First-principles data

ordered Ni$_{2}$Ga$_{0.5}$Al$_{0.5}$ (C2/m, monoclinic) | r2SCAN meta-GGA | energy of formation: -0.3 eV/atom